Calculated properties

Calculations on a (11-20) film of Ru2Co2NiAl5 (about 8 Å thick (on the ordered crystal's own axes), with Cu for the outermost Al) with DFT (r2SCAN) (remark: doubtful) yield a work function of 4.75 eV. With DFT (PBEsol), we obtain for orthorhombic Sr₂Sn₂Bi (Cmmm, orthorhombic) a density of states within about 0.2 eV of the Fermi level of 0.366 states/eV per atom. Calculations on the (101̄0) facet of wurtzite LiBr (10.7 Å thick) with DFT (PBEsol) yield a surface energy of 0.19 J/m2. With HISS, we obtain for the point defect Sb_{Sn} (next to 4 S and 2 Se) in monoclinic HfSnS₂Se₂ (C2/m, monoclinic) (site fraction 1/4) a calculated widest gap near the Fermi level of 0.311 eV and a calculated gap between filled and empty levels of 0.000 eV. Calculations on the (100) surface of Al2TeSe4 (I4/m) (11.2 Å film) with r²SCAN+D4 yield an electron affinity of 4.83 eV. With hybrid DFT (HSE06), we obtain for V substituting for Ti in ilmenite NiTiO3 (R-3) (1 in 8) (remark: not the ground state; doubtful) a calculated widest gap near the Fermi level of 2.682 eV, a calculated gap between filled and empty levels of 2.682 eV, a net spin moment of the cell of 15 μB and a largest spin moment on one atom of 1.713 μB. Calculations on the point defect V_{Ga}⁰ (site 6 of 7) in monoclinic Ga₇PAs₆ (Cm, monoclinic) (relative to the pure elements, supercell of 42 atoms) with DFT-LDA (remark: doubtful: it includes the strain energy of another functional's geometry) yield a formation energy of 3.27 eV. With r²SCAN+rVV10, we obtain for Fe substituting for Co in NbRuCoAg (Pmmm) (1 in 8) a substitution energy of 0.14 eV. Calculations on the (110) surface of Sc2FeAg (P4/mmm) (6.6 Å film) with rMS-RPBEl (remark: doubtful) yield a calculated band gap of 0.00 eV. Calculations on hexagonal Sc₃Co₂In₄ (P6̄, hexagonal) with DFT (r2SCAN) yield a density of states within about 0.4 eV of the Fermi level of 0.520 states/eV per atom, a spin polarisation near the Fermi level of -17.28 % and a largest spin moment on one atom of 0.945 μB. With hybrid DFT (HSE06), we obtain for a slab model of the (112̄0) surface of Y₂AsSb (about 8 Å thick, orientation given in the ordered crystal's axes, with lanthanum in place of the outermost yttrium) a density of states within about 0.2 eV of the Fermi level of 0.101 states/eV per atom. With r²SCAN+SOC, we obtain for F substituting for B in WB (C2/c) (1 in 14) a density of states within about 0.4 eV of the Fermi level of 0.369 states/eV per atom. Calculations on the (001) surface of Y5GeTe4 (I4/m) (12.0 Å film) with DFT-LDA (remark: doubtful: it includes the strain energy of another functional's geometry) yield a surface energy of 0.65 J/m2. With r²SCAN+rVV10, we obtain for TaNb2ReS8 (Imm2) a lattice constant a of 3.271 Å, a lattice constant b of 24.33 Å and a lattice constant c of 5.665 Å. With DFT (r2SCAN), we obtain for the (112̄0) facet of V₂CSn MAX phase (4.6 Å thick) a density of states within about 0.2 eV of the Fermi level of 0.816 states/eV per atom. With hybrid DFT (HSE06), we obtain for tetragonal Ba₄Li₃AgCu₄As₈ (I4̄2m, tetragonal) a calculated band gap of 0.00 eV.